Simulation summary

1. HfZrO4 in Cmmm, Pt on Zr's site: r2SCAN with HSE06 band edges (remark: a charge may not be stable; such peaks were too low in GaN) emission peak if radiative (hole capture at charge -1) 1.95 eV